Formula, System, Functional, Remark, Ionization potential (IP) [eV]
MoWS2Se2, "nanosheet, biaxially strained in plane by +1.6%", DFT-HSE06, doubtful, 5.78